Calculated properties

[OFR2] rock salt strontium selenide (Fm-3m, #225) (remark: without LO-TO splitting): highest Γ-point phonon frequency = 139 1/cm; vs expt.: zone-centre TO phonon 141 cm⁻¹